Computed values

methylated amorphous SiO2 (a model of SiOCH), with 2.8 Si-CH3 and 1.4 OH per nm², AsH3 adsorbed, 1.45 nm² cell; transition-state theory on ωB97M-V//r2SCAN+rVV10 (remark: not checked against measurements; one patch of a glass that a learned potential made; the slab may have a lower form); Arrhenius E_des for intact molecular desorption at 250 °C: 0.28 eV; common logarithm of k_des in s⁻¹ for the molecularly adsorbed species leaving intact at 150 °C: 11.0; common logarithm of k_des in s⁻¹ for the molecularly adsorbed species leaving intact at 250 °C: 11.7; common logarithm of k_des in s⁻¹ for the molecularly adsorbed species leaving intact at 350 °C: 12.1; common logarithm of k_des in s⁻¹ for the molecularly adsorbed species leaving intact at 450 °C: 12.4